Task: estimate the r2SCAN result for rhombohedral Ti$_4$GaC$_2$ [R-3m, no. 166].
Answer: volumetric mass density 4.58 g cm⁻³, formation energy ΔE$_{cp}$ relative to the most competing phases 266 meV atom⁻¹, E$_{coh}$ 5.83 eV per atom and DOS at the Fermi level 0.62 per eV per atom